N12 gives Pd7Sn4Pb4 (Pm, #6) (remark: doubtful: it includes the strain energy of another functional's geometry) a Pd7Sn8–Pd7Pb8 mixing energy (P2/m endmembers as reference) of 18.25 meV atom⁻¹.